CsCeSiS4 (Pnma) by hybrid DFT (HSE06) => calculated smallest direct gap 3.44 eV